| crystal | space group | case | method | remark | binding energy of interstitial chlorine to the vacancy excluding ZPE (positive for attraction) [eV] | trapping energy of interstitial chlorine at the vacancy (positive if trapping is favourable, including r2SCAN zero-point energy) [eV] |
|---|---|---|---|---|---|---|
| W$_2$C (ditungsten carbide) | P$\bar{3}$1m | Cl at a vacancy trap on the W sublattice, 3 W and 5 C around the Cl atom, C of the host moved out of lattice position | RPBE on rescaled r2SCAN geometries | not checked against measurements | 3.78 | 3.76 |